Relaxed structures from a DFT study of interstitial O near the interface of amorphous HfO2 on amorphous InGa3Zn2O8

They can include metastable forms and reference structures, such as a clean host or a free molecule. Learned potentials proposed many of the starting structures, and made any amorphous part.

A periodic cell (Ga60Hf80In20O321Zn40), relaxed in HSE06:
521
Lattice="11 11 0 -11 11 0 0 0 25.96" pbc="T T T"
O -4.766 8.436 0.008
O 6.283 8.381 0.018
Ga 0.848 4.856 0.145
Ga 0.86 15.875 0.169
O 0.623 1.354 0.402
O 0.642 12.352 0.384
Ga -9.207 9.382 0.557
Ga 1.798 9.363 0.56
O 4.519 5.751 0.72
O -6.715 11 0.657
O 4.302 10.981 0.667
O 4.482 16.772 0.726
O 0.541 19.053 0.799
O -0.729 5.857 0.918
O 0.447 8.125 0.86
O -7.575 8.476 0.915
O 3.434 8.458 0.896
O -0.747 16.86 0.943
Zn -6.24 12.898 0.983
Zn 4.753 12.895 0.975
In -1.251 2.444 1.104
In -1.238 13.424 1.103
O -3.275 9.952 1.295
O 7.686 9.987 1.304
O 1.821 5.512 1.631
O -3.831 5.86 1.689
Zn -3.703 11.837 1.69
Zn 7.277 11.868 1.721
O 1.812 16.508 1.668
O -3.813 16.855 1.708
Zn -3.939 7.976 1.764
Zn 7.072 7.964 1.798
In -1.207 9.786 1.826
In 9.75 9.835 1.857
O -10.006 10.368 1.947
O 1.058 10.377 1.953
Zn 5.679 15.598 2.03
Ga -6.514 9.773 2.08
Ga 4.501 9.77 2.102
Ga 1.41 12.281 2.141
O -4.784 13.609 2.136
O 6.203 13.63 2.122
Zn -5.292 15.571 2.076
Ga 0.514 6.768 2.246
Ga -9.611 12.293 2.152
O -7.862 13.031 2.177
O 3.155 13.02 2.184
Ga 0.495 17.777 2.257
O -1.975 18.812 2.346
O 0.578 3.027 2.412
In 3.472 6.755 2.431
O -2.008 7.762 2.355
O 0.596 14.008 2.411
O -2.098 3.752 2.526
Ga -2.112 5.64 2.519
O -1.641 11.839 2.473
O 9.316 11.881 2.502
O -2.098 14.71 2.537
Ga -2.1 16.592 2.524
In 3.447 17.767 2.456
Zn 2.601 3.849 2.689
Zn 2.613 14.84 2.69
O -5.792 8.076 2.853
O 5.21 8.069 2.865
O -5.227 11.035 2.973
O 5.777 11.053 3.018
O 1.737 7.835 3.124
O 1.697 18.851 3.15
O 4.228 15.892 3.35
O 4.223 4.906 3.358
O -7.685 10.176 3.448
O -0.404 5.799 3.533
O 3.346 10.157 3.481
O -0.406 16.775 3.539
Zn -3.443 13.859 3.606
Zn 7.52 13.955 3.569
Ga 1.52 9.634 3.734
Ga -9.516 9.658 3.728
Zn -6.951 12.007 3.686
Zn 4.054 12.005 3.702
Ga 0.149 4.075 3.903
Ga 0.174 15.059 3.899
O -0.694 9.609 3.97
O -0.717 20.643 3.998
O -9.845 11.749 4.087
O 1.179 11.727 4.092
O -2.806 6.018 4.305
O -2.809 17.045 4.279
In -1.952 7.932 4.496
Ga -4.254 10.627 4.454
Ga 6.73 10.622 4.509
In -0.904 11.769 4.505
In 10.072 11.792 4.537
In -1.964 18.953 4.501
O 1.891 4.288 4.558
O 1.908 15.272 4.567
Ga -5.547 7.85 4.694
Ga 5.421 7.844 4.727
O -3.904 8.863 4.674
O 7.073 8.85 4.679
O 3.491 17.873 4.845
O 3.491 6.888 4.892
O -2.968 11.928 4.941
O 8.042 11.858 5.041
O -0.743 13.944 5.035
O -0.759 2.962 5.053
O 6.625 14.534 5.105
O -4.379 14.563 5.077
Ga 3.491 16.023 5.15
Ga 3.467 5.038 5.156
O 3.706 12.929 5.291
O -7.307 12.962 5.255
Ga -3.76 16.184 5.546
Ga -3.768 5.164 5.571
O 1.617 9.258 5.59
O 1.605 20.288 5.579
O -5.094 6.41 5.702
O 5.924 6.425 5.74
O -5.133 11.21 5.961
O 5.871 11.16 6.048
In -9.082 12.25 6.012
In 1.932 12.188 6.021
Zn -5.908 13.882 6.147
Ga 2.763 19.006 6.072
Ga 2.768 7.991 6.158
Zn 5.106 13.841 6.189
O -6.424 8.668 6.314
O 4.579 8.645 6.381
O -1.274 7.865 6.453
O -1.279 18.88 6.461
O -0.188 0.314 6.591
O -0.191 11.287 6.559
Zn 0.01 9.284 6.681
Zn 0.008 20.306 6.69
Ga -0.538 3.365 6.829
O 4.095 4.498 6.824
Ga 7.452 11.986 6.839
Ga -3.555 12.058 6.758
Ga -0.52 14.363 6.803
O 4.113 15.485 6.818
Ga -6.26 10.348 7.099
Ga 4.749 10.306 7.193
O 1.096 2.65 7.309
O -0.461 5.117 7.306
O -3.058 5.156 7.297
O 1.081 13.592 7.304
O -0.447 16.108 7.296
O -3.034 16.177 7.264
Zn -5.313 7.218 7.393
Zn 5.703 7.21 7.448
O -7.964 11.001 7.36
O 3.032 10.955 7.403
O -1.868 2.289 7.63
Ga -1.866 6.575 7.624
O -4.66 13.302 7.555
O -1.881 13.298 7.572
O 6.354 13.259 7.602
Ga -1.852 17.59 7.642
O 2.081 18.366 7.643
O 2.052 7.383 7.73
O -2.687 10.732 7.785
O 8.325 10.693 7.906
O -3.589 7.628 8.235
Ga -1.081 11.614 8.197
Zn 0.929 5.858 8.294
O 7.425 7.601 8.332
Ga 9.934 11.605 8.25
Zn 0.951 16.866 8.251
O -5.206 10.393 8.588
In -3.286 3.549 8.701
O 0.392 9.765 8.665
O 5.793 10.328 8.696
In -3.27 14.585 8.65
Ga 4.233 15.604 8.748
O 0.425 20.783 8.666
Ga 4.282 4.643 8.754
O -6.407 6.624 8.864
O 4.565 6.588 8.888
Ga -3.552 9.394 8.857
Ga -8.793 10.341 8.876
Ga 2.193 10.256 8.897
Zn 1.815 2.658 9.027
Ga 7.505 9.35 9.024
Zn 1.84 13.545 8.993
O -0.809 6.866 9.227
Zn -5.496 12.497 9.178
Zn 5.504 12.494 9.235
O 3.816 13.801 9.152
O -7.18 13.871 9.178
O -0.774 17.876 9.226
Ga 2.918 18.365 9.344
Ga 2.869 7.327 9.479
O 3.489 9.11 9.513
O -7.507 9.173 9.486
O 2.436 16.375 9.505
O 2.348 5.433 9.629
O -4.917 15.613 9.581
O 6.023 15.582 9.563
O -8.987 11.79 9.945
Ga -0.285 8.65 10.02
O 1.987 11.69 9.983
O -1.084 11.972 10.032
O -2.059 9.303 10.132
O 9.918 11.925 10.083
O -3.792 13.032 10.053
O 7.223 12.974 10.125
Ga -0.2 19.695 10.075
In -4.662 6.596 10.182
In 6.359 6.624 10.246
O 9.002 9.215 10.291
O -2.08 15.147 10.426
O -2.155 4.132 10.479
O -4.591 8.812 10.485
O 1.454 18.732 10.491
O 1.344 7.829 10.621
O 6.465 8.797 10.61
Ga 4.871 9.845 10.645
O 1.034 3.113 10.728
Ga -1.458 5.838 10.695
Ga -6.157 9.847 10.657
O 1.186 14.051 10.736
Ga -1.394 16.869 10.699
O -6.112 11.665 10.804
O 4.867 11.668 10.843
Ga -2.69 11.918 11.005
Zn 0.496 11.398 11.125
Ga 8.338 11.848 11.088
O -2.858 6.846 11.175
Zn -10.445 11.507 11.156
In 3.326 12.944 11.225
In -7.63 12.952 11.216
Ga 1.895 15.736 11.269
O -2.833 17.759 11.308
Ga 1.78 4.737 11.394
Zn -3.756 14.492 11.495
Zn 7.21 14.409 11.573
O 0.086 16.245 11.606
O 3.451 3.953 11.744
O -0.039 5.319 11.709
Ga -3.058 8.789 11.678
O 3.556 14.988 11.68
O 4.935 6.626 11.764
O 0.401 20.631 11.757
O -5.895 6.637 11.853
Ga 8.037 8.673 11.932
O 0.069 9.579 11.876
In -0.709 14.111 11.949
In -0.76 3.115 12.073
O -3.312 10.675 12.2
O -6.651 9.265 12.325
O 4.265 9.304 12.286
O 7.79 10.594 12.324
Ga 1.434 19.09 12.344
Ga 4.648 5.035 12.508
Ga 1.115 8.013 12.514
O -2.662 13.103 12.476
O 8.318 13.058 12.546
Ga 4.715 16.042 12.544
O -0.08 1.23 12.84
O -0.029 12.283 12.784
O 2.193 17.343 12.812
O -0.324 18.347 12.844
O 2.079 6.304 12.877
O -8.213 11.931 12.915
O -4.821 15.114 12.882
O 2.798 11.951 12.953
O 6.22 15.102 12.983
Zn 5.413 8.028 13.117
Zn -5.344 8.047 13.152
O 1.198 3.67 13.323
O 1.316 14.701 13.348
O -0.445 7.38 13.411
O -3.442 8.241 13.364
O -1.249 19.279 13.41
O 7.239 8.084 13.481
Zn -0.638 10.426 13.466
Zn -0.594 21.239 13.491
Zn -7.54 10.23 13.636
Zn 3.394 10.206 13.636
O -1.236 15.199 13.709
O -1.346 4.21 13.825
Hf 0.344 16.48 13.777
Hf 0.225 5.499 13.885
Hf 1.494 1.881 14.105
O 2.027 8.597 14.116
Hf -3.606 11.826 14.056
Hf 7.42 11.787 14.141
Hf 1.512 12.908 14.113
O 2.063 19.599 14.088
O 4.329 5.255 14.372
O 4.321 16.246 14.393
Zn -2.113 7.446 14.53
Zn -2.578 18.07 14.616
Hf 3.113 6.885 14.748
O -2.092 10.717 14.719
O 5.697 13.031 14.743
O -5.291 13.053 14.681
Hf 3.195 17.929 14.723
O 8.909 10.688 14.816
O -6.085 7.969 14.953
O 4.79 7.971 14.993
Hf -5.169 15.057 14.965
O -10.438 10.859 15.064
O 0.524 10.873 15.072
Hf 5.773 15.021 15.052
O -4.892 10.641 15.24
O 6.067 10.62 15.275
O -2.57 13.175 15.3
O -3.542 16.125 15.336
O 1.674 16.671 15.336
O 1.632 5.599 15.404
O 8.435 13.148 15.378
O -0.883 16.998 15.421
O -7.689 10.569 15.526
O 3.267 10.568 15.53
O -8.034 13.392 15.489
O 2.946 13.4 15.526
O -3.655 5.07 15.624
O -0.925 5.944 15.636
O 0.318 2.281 15.732
O 0.272 13.303 15.714
Hf -1.777 15.079 15.724
Hf -1.846 4.075 15.846
Hf -1.105 11.885 16.099
Hf 9.933 11.867 16.123
Hf -6.41 12.018 16.093
Hf 4.565 11.984 16.116
O -3.052 7.92 16.159
Hf -9.441 9.483 16.159
Hf 1.53 9.47 16.153
O -3.21 18.698 16.34
Hf -4.841 8.886 16.417
Hf 6.088 8.867 16.428
O 2.599 7.65 16.631
O 2.673 18.676 16.604
O -0.052 8.137 16.722
O -0.033 19.122 16.699
O -5.455 15.029 16.957
O 5.396 14.973 17.037
O -0.046 15.206 17.029
Hf 0.692 17.246 17.036
Hf 1.81 3.033 17.127
O -0.056 4.134 17.115
Hf 0.662 6.228 17.101
Hf 1.787 14.016 17.145
O -5.524 7.209 17.541
O -0.919 10.432 17.505
O 10.139 10.389 17.499
O 5.379 7.218 17.562
O -5.049 12.25 17.583
O 5.901 12.222 17.617
O -2.546 15.407 17.592
O -2.57 4.273 17.749
Hf -1.886 19.519 17.741
Hf -4.16 5.624 17.808
Hf -1.889 8.519 17.76
O 7.477 9.744 17.842
Hf -4.14 16.753 17.772
O -1.483 1.824 17.916
O -6.063 9.739 17.908
O -3.527 9.727 17.889
O 4.915 9.732 17.925
O -8.827 10.104 17.891
O 2.15 10.091 17.892
O -1.526 12.913 17.857
O 3.452 12.914 17.909
O -7.469 12.961 17.87
O 2.17 4.859 18.03
O 2.165 15.854 17.996
Hf -7.316 8.108 18.432
Hf 3.616 8.112 18.445
O 1.087 1.786 18.509
O 0.986 12.779 18.514
O -2.778 6.856 18.687
Hf -5.685 13.919 18.745
Hf 5.244 13.854 18.799
O -2.781 17.918 18.762
Hf -0.956 3.64 18.935
O -0.263 5.774 18.938
Hf -0.991 14.729 18.862
O -0.26 16.831 18.877
O 1.608 7.538 19.015
O 1.658 18.554 18.983
Hf 6.375 10.948 19.204
Hf -4.602 10.979 19.195
Hf -0.94 11.502 19.23
Hf 10.051 11.388 19.269
Hf -8.308 11.546 19.282
Hf 2.639 11.513 19.319
O 6.08 15.759 19.438
O -4.961 15.881 19.354
O -0.872 19.512 19.529
O -0.901 8.435 19.565
O 3.787 6.506 19.698
O 3.822 17.464 19.655
O 6.877 13.099 19.801
O -4.08 13.168 19.772
Hf 1.751 5.64 19.934
Hf 1.762 16.662 19.896
O 4.589 11.945 19.991
O -6.356 11.956 19.961
O -7.733 9.436 20.088
O 3.228 9.457 20.099
O 8.32 10.807 20.108
O -2.64 10.851 20.104
O -10.203 10.829 20.174
O 0.738 10.808 20.154
O -2.195 15.583 20.201
O 0.728 3.892 20.325
O -2.143 4.518 20.315
O 0.688 14.942 20.282
O -1.178 13.157 20.45
O -6.757 14.464 20.407
O 4.177 14.46 20.44
Hf -1.545 17.543 20.443
O -1.097 2.052 20.454
Hf -1.561 6.51 20.457
Hf 0.917 8.795 20.533
Hf 0.978 19.811 20.501
O -4.859 9.774 20.899
O 6.116 9.766 20.933
Hf 4.736 5.353 21.147
O -8.596 12.624 21.104
O 2.313 12.651 21.117
Hf 4.706 16.349 21.179
O 0.381 6.797 21.293
O -2.954 7.708 21.331
Hf -3.361 14.277 21.29
Hf 7.521 14.301 21.277
O 0.403 17.842 21.251
O -2.931 18.723 21.346
Hf 0.59 2.261 21.511
Hf 0.519 13.359 21.535
O 2.628 16.619 21.727
O 2.644 5.591 21.75
Hf -2.91 9.657 21.785
Hf 8.071 9.659 21.816
Hf -6.623 9.082 21.858
Hf 4.348 9.062 21.86
O -0.73 9.483 21.937
O -4.365 15.923 21.942
O -0.757 20.53 21.916
O -4.407 4.947 21.994
O -5.735 7.209 22.002
O 5.291 7.2 22.008
Hf -6.753 13.03 21.968
Hf 4.17 13.023 21.995
O 2.27 8.444 22.139
O 2.273 19.473 22.14
O -1.874 16.704 22.435
O -1.907 5.747 22.529
O -6.738 10.994 22.522
O 4.193 10.977 22.523
O -4.742 13.16 22.494
O 6.177 13.175 22.516
O -2.347 2.806 22.891
O -2.284 13.838 22.949
O -6.749 14.977 22.878
O 4.195 14.991 22.895
Hf -3.776 17.685 22.928
Hf -3.797 6.723 22.958
O 0.475 3.441 23.113
Hf 1.625 6.776 23.071
O 0.466 14.518 23.133
Hf 1.618 17.799 23.06
O 0.435 0.928 23.228
O 0.408 11.969 23.231
O -3.885 8.772 23.439
O 7.181 8.716 23.497
O -2.336 10.763 23.475
O 8.646 10.771 23.506
Hf -0.34 10.171 23.74
Hf -0.367 21.168 23.732
Hf -1.327 4.324 23.804
Hf -1.365 15.424 23.889
O 0.299 19.229 23.948
O 0.345 8.225 23.979
O -6.76 8.948 24.009
O 4.271 8.938 24.011
O -7.834 12.727 24.011
O 3.15 12.723 24.026
O 5.784 5.976 24.449
O 3.095 6.366 24.407
Hf -3.891 13.219 24.411
Hf 7.083 13.237 24.405
O 3.083 17.382 24.391
O 0.28 5.795 24.479
O -5.235 5.997 24.469
O 0.303 16.821 24.509
Hf -7.067 10.886 24.556
Hf 3.914 10.872 24.56
Hf 1.274 2.165 24.671
O -4.914 11.333 24.706
O 6.069 11.334 24.692
Hf 1.256 13.205 24.665
O -2.51 17.564 24.699
Hf 4.133 4.487 24.756
O -2.609 6.789 24.77
Hf 4.124 15.513 24.771
O -2.982 4.001 24.975
O -9.075 10.338 24.975
O 1.924 10.305 24.968
O -2.999 14.96 25.041
Hf -3.505 9.947 25.124
Hf 7.475 9.959 25.149
Hf 4.626 7.464 25.347
O 2.313 3.832 25.438
Hf -0.821 7.372 25.376
Hf -6.402 7.486 25.355
O -5.591 14.018 25.396
O 5.406 14.038 25.402
Hf -0.819 18.384 25.395
O -0.344 3.495 25.51
O -1.395 9.446 25.482
O -0.337 14.517 25.535
O 2.319 14.845 25.463
O -1.417 20.422 25.512
Zn -3.772 5.541 25.779
Zn -3.808 16.518 25.8
O -2.776 12.327 25.894
O 8.197 12.363 25.901
